First-principles data

[r²SCAN] ScMoNi6 (Pmm2): modulus of the molybdenum nuclear quadrupole coupling e²Qq/h = 1.66 MHz, highest zero-field quadrupole resonance frequency of the Mo nuclei = 0.476 MHz
[r²SCAN] Ni8Pd2Cu (P-1): density of states at the Fermi level = 1.06 per eV per atom
[r²SCAN] Mg2PtNpO8 (Cmmm): dNN(Pt–O) = 1.88 Å, dNN(Np–O) = 1.93 Å, dNN(Mg–O) = 2.06 Å
[r2SCAN+rVV10] Cs3Pd2Cl7 (I4/mmm, tetragonal): electron mass m* in the basal (ab) plane = 1.0 m₀, c-axis electron effective mass = 19 m₀
[r²SCAN] Ba8PtIn2 (C2/m): dNN(Ba–Pt) = 3.14 Å, dNN(Ba–In) = 3.56 Å
[r²SCAN] CaZr2Zn3 (P4/mmm, tetragonal): enthalpy of formation = -0.26 eV/atom
[r2SCAN+rVV10] CsYCoSe3 (Cmcm, orthorhombic): mean Cs Bader volume = 37.3 Å³, mean Y Bader volume = 14.8 Å³, mean Co Bader volume = 14.0 Å³, mean Se Bader volume = 36.4 Å³
[r²SCAN] BaCuCr2O8 (P-1, triclinic): average volume per atom = 13.3 Å^3/atom